Computed values

rhombohedral Sr2Au3Si (space group R-3m, rhombohedral) | HISS | bulk modulus B0 71 GPa
monoclinic CuAl5 (space group C2/m, monoclinic) | PET-OMAD-S (machine-learned potential) | bulk modulus B0 93 GPa
monoclinic BaSr2Cu3O6 (space group C2/m, monoclinic) | MACE-MPA-0 (machine-learned potential) | bulk modulus B0 106 GPa
hexagonal Ti4AuC2S (space group P-6m2, hexagonal) | DFT (PBEsol) | bulk modulus B0 183 GPa
Ti2Ru3Ga (space group P4/mmm) | hybrid DFT (HSE06) | bulk modulus B0 240 GPa
Na2RbPS4 (space group I-42m) | SG4 | bulk modulus B0 23 GPa
cubic Nb6TiPt (space group Pm-3, cubic) | PET-OMat-S (machine-learned potential) | bulk modulus B0 165 GPa
ScRh3B2 (space group P6/mmm) | PET-OMAD-S (machine-learned potential) | bulk modulus B0 224 GPa
cubic Ti3GaC (space group Pm-3m, cubic) | PET-OMat-S (machine-learned potential) | bulk modulus B0 149 GPa
cubic PdIn2 (space group Fm-3m, cubic) | DFT (r2SCAN) | bulk modulus B0 90 GPa
rhombohedral ordered CaHg0.5Zn0.5S2 (space group R3m, rhombohedral) | PET-MAD-S 1.6+D3(BJ) (machine-learned potential) | bulk modulus B0 50 GPa
cubic Ti3ZnC (space group Pm-3m, cubic) | hybrid DFT (HSE06) | bulk modulus B0 166 GPa
tetragonal SrFeGe (space group P4/nmm, tetragonal) | DFT (PBEsol) (remark: not the ground state) | bulk modulus B0 33 GPa
Ca4Pt (space group P2/m) | DFT (r2SCAN) | bulk modulus B0 20 GPa
Al8P7As (space group R3m) | DFT (PBEsol) | bulk modulus B0 85 GPa
orthorhombic BaLuCuSe3 (space group Cmcm, orthorhombic) | DFT (PBEsol) | bulk modulus B0 54 GPa